DFT results

Formula, Space group, Functional, ΔE_coh (DMC − DFT) [eV per atom]
Ba2PI, R-3m, "diffusion Monte Carlo on cohesion (with LDA's fixed nodes, against r2SCAN)", 0.00